According to r²SCAN+rVV10, non-crystalline La<sub>0.57</sub>Ti<sub>0.34</sub>Y<sub>0.09</sub>O<sub>1.67</sub> (remark: a learned potential made the glass) has a density of 5.562 g/cm³, a Young's modulus of 96.0 GPa, a mean coordination of the cations of 6.47, a mean bond length of 2.319 Å and a formation energy of -3.66 eV/atom.
According to r²SCAN, non-crystalline La<sub>0.58</sub>Hf<sub>0.42</sub>O<sub>1.71</sub> (remark: a learned potential made the glass) has a static dielectric constant of 22.3.
At the r²SCAN with HSE06's shift level, non-crystalline Ge<sub>25</sub>Sb<sub>37</sub>Se<sub>38</sub> (remark: a learned potential made the glass; this method failed a lab check: Tauc gap, between like materials) shows a theoretical Tauc gap of 0.466 eV.
At the r²SCAN level, non-crystalline In<sub>0.5</sub>Sn<sub>0.25</sub>W<sub>0.18</sub>Ga<sub>0.07</sub>O<sub>1.895</sub> (remark: a learned potential made the glass) shows a static dielectric constant of 15.4.
According to HSE06, amorphous Si76La15Al9 oxide (remark: a learned potential made the glass) has a theoretical gap with tail states of 5.58 eV.
According to r²SCAN with HSE06's shift, non-crystalline In<sub>0.67</sub>Mg<sub>0.19</sub>W<sub>0.14</sub>O<sub>1.615</sub> (remark: a learned potential made the glass) has a theoretical Tauc gap of 3.17 eV and a refractive index at 633 nm of 2.058.
According to r²SCAN+rVV10, non-crystalline Hf<sub>0.85</sub>Al<sub>0.15</sub>O<sub>x</sub>N<sub>y</sub> (N/(N+O) = 0.22) (remark: a learned potential made the glass) has a density of 9.012 g/cm³, a Young's modulus of 161 GPa, a mean coordination of the cations of 5.88, a mean bond length of 2.086 Å and a formation energy of -3.18 eV/atom.
According to a learned potential, non-crystalline Ga<sub>10</sub>Se<sub>53.3</sub>Si<sub>8</sub>Te<sub>28.7</sub> has a density of 4.558 g/cm³, a number density of 31.21 atoms/nm³ and a mean coordination of 2.434.
At the r²SCAN level, a-B<sub>14</sub>Co<sub>59</sub>Fe<sub>27</sub> (remark: a learned potential made the glass) shows a density of 8.167 g/cm³, a mean coordination of 12.4, a mean bond length of 2.462 Å and a formation energy of 0.0321 eV/atom.
At the r²SCAN with HSE06's shift level, non-crystalline In<sub>0.64</sub>Zn<sub>0.36</sub>O<sub>1.32</sub> (remark: a learned potential made the glass) shows a refractive index at 633 nm of 2.164.
According to r²SCAN, non-crystalline Hf<sub>0.71</sub>La<sub>0.17</sub>Al<sub>0.12</sub>O<sub>x</sub>N<sub>y</sub> (N/(N+O) = 0.4) (remark: a learned potential made the glass) has a static dielectric constant of 21.2.
According to r²SCAN+rVV10, non-crystalline Se<sub>26</sub>Si<sub>47</sub>Te<sub>27</sub> (remark: a learned potential made the glass) has a density of 3.729 g/cm³, a Young's modulus of 27.0 GPa, a mean coordination of 2.94, a mean bond length of 2.405 Å and a formation energy of -0.109 eV/atom.
At the r²SCAN with HSE06's shift level, non-crystalline Sn<sub>0.39</sub>Zn<sub>0.34</sub>Ga<sub>0.14</sub>Mg<sub>0.13</sub>O<sub>1.46</sub> (remark: a learned potential made the glass) shows a refractive index at 633 nm of 2.002.
At the r²SCAN level, non-crystalline Hf<sub>0.84</sub>Zn<sub>0.16</sub>O<sub>1.84</sub> (remark: a learned potential made the glass) shows a static dielectric constant of 18.8.
According to r²SCAN, amorphous Hf83Ti12La5 oxide (remark: a learned potential made the glass) has a static dielectric constant of 20.0.
At the r²SCAN with HSE06's shift level, non-crystalline Ga<sub>20</sub>Ge<sub>34</sub>Se<sub>16</sub>Te<sub>30</sub> (remark: a learned potential made the glass) shows a refractive index at 1550 nm of 3.883.